At the HSE06 (partly with r2SCAN force constants) + T-matrix and Boltzmann transport level, As on Al's site in wurtzite AlN in P63mc (charge -1, 1 unpaired electron, no free-carrier scattering, averaged over directions) (remark: the same calculation in r2SCAN missed its lab check on dopants that give free carriers; the defect's scattering is probably a little low; leaves out scattering by the defect's spin or reorientation; rough, as it's largely extrapolated to long waves; from a small supercell, whose images affect the defect strongly) shows a κL at 300 K with 1 × 10²¹ defects/cm³ of 32.4 W/(m K).

At the HSE06 (partly with r2SCAN force constants) + T-matrix and Boltzmann transport level, silver replacing gallium in IGZO in R3m, rhombohedral (ordered model, neutral, 1e20 defects/cm³, averaged over directions) (remark: the same calculation in r2SCAN missed its lab check; the real, disordered material conducts heat much less well) shows a κ_lat at 300 K with the defects modeled as pure mass disorder of 24.0 W/(m K) and a κL (300 K, defect IFC perturbation only) of 21.0 W/(m K).